First-principles data

1. silicon (100)-(2×1) with a single hydrogen on each dimer atom, etch step (*Si)2(*SiH)SiH + NH3(g) → (*Si)2SiH(NH2) + *SiH2 (NH3 breaking the Si-Si dimer bond), periodic surface cell, 1.18 nm² in area: transition-state theory on HSE06-D3(BJ)//r2SCAN+rVV10 (remark: r2SCAN+rVV10 missed its lab check on barriers) log10 of the rate per empty site in s⁻¹ for gas-phase reactant at 1 Torr crossing the barrier at 25 °C -10.3, log10 of the rate per empty site in s⁻¹ for gas-phase reactant at 1 Torr crossing the barrier at 250 °C -4.6, log10 of the rate per empty site in s⁻¹ for gas-phase reactant at 1 Torr crossing the barrier at 600 °C -1.4, log10 k_ads→TS (s⁻¹) at 25 °C, adsorbed state as reactant -3.7, log10 k_ads→TS (s⁻¹) at 250 °C, adsorbed state as reactant 3.0
2. OH-covered amorphous SiO2 (4.1 nm⁻²), etch step (*O)3SiF + H2O(g) → (*O)2SiF(OH) + *OH (H2O breaking the Si-O back bond), one Si at the site coordinated before the step to F at 1.59 Å and O at 1.60, 1.63 and 1.63 Å, 1.45 nm² simulation cell: transition-state theory on r2SCAN+rVV10 (remark: this method missed its lab check on barriers; one patch of a glass that a learned potential made; one site of one small amorphous model; the reference surface relaxed to a lower form; the surface is metastable, as it has a lower form) log10 of the rate per empty site in s⁻¹ for gas-phase reactant at 1 Torr crossing the barrier at 250 °C -5.3, log10 of the rate per empty site in s⁻¹ for gas-phase reactant at 1 Torr crossing the barrier at 600 °C -2.5, log10 k_ads→TS (s⁻¹) at 25 °C, adsorbed state as reactant -11.7, log10 k_ads→TS (s⁻¹) at 250 °C, adsorbed state as reactant -1.7, log10 k_ads→TS (s⁻¹) at 600 °C, adsorbed state as reactant 3.6
3. Si0.5Ge0.5(100)-(2×1) slab with every dimer atom bonded to a single H, etch step (*Si)2(*SiH)GeF + HF(g) → (*Si)(*SiH)GeF2 + *SiH (HF breaking the Ge-Si back bond), one Ge at the site coordinated before the step to F at 1.76 Å and Si at 2.40, 2.41 and 2.45 Å, 1.22 nm² simulation cell: transition-state theory on ωB97M-V//r2SCAN+rVV10 (remark: r2SCAN+rVV10 missed its lab check on barriers; one random arrangement of the alloy) log10 of the rate per empty site in s⁻¹ for gas-phase reactant at 1 Torr crossing the barrier at 25 °C -21.4, log10 of the rate per empty site in s⁻¹ for gas-phase reactant at 1 Torr crossing the barrier at 250 °C -10.9, log10 of the rate per empty site in s⁻¹ for gas-phase reactant at 1 Torr crossing the barrier at 600 °C -5.2, log10 k_ads→TS (s⁻¹) at 25 °C, adsorbed state as reactant -20.2, log10 k_ads→TS (s⁻¹) at 250 °C, adsorbed state as reactant -6.1, log10 k_ads→TS (s⁻¹) at 600 °C, adsorbed state as reactant 1.4